## junction between HgxCd1−xTe (x = 0.6875) and Zn0.25Cd0.625Mg0.125Te on CdTe(001)
HSE06 with spin–orbit coupling results
barrier height for electrons going from Hg0.6875Cd0.3125Te to Zn0.25Cd0.625Mg0.125Te: 0.982 eV
barrier height for holes going from Hg0.6875Cd0.3125Te to Zn0.25Cd0.625Mg0.125Te: 0.368 eV
calculated bandgap of Hg0.6875Cd0.3125Te: 0.105 eV
calculated bandgap of Zn0.25Cd0.625Mg0.125Te: 1.45 eV

## P-3m1 CaI2(0001) on P-3m1 Mg3Sb2(0001), fit 2
r2SCAN+rVV10 results
ideal work of separation: 0.193 J/m²
minimum interfacial distance: 3.24 Å
interfacial dipole: -0.350 eV

## rhombohedral PdCoO2(0001)/trigonal dititanium oxide (0001), fit 3
r2SCAN+rVV10 results
ideal work of separation: 7.39 J/m²
minimum interfacial distance: 2.13 Å
work function difference (PdCoO2 minus Ti2O): 3.19 eV

## trigonal magnesium chloride (0001)/tetragonal copper aluminum disulfide (101)
r2SCAN+rVV10 results
ideal work of separation: 0.166 J/m²
minimum interfacial distance: 3.37 Å
interfacial dipole: -0.0554 eV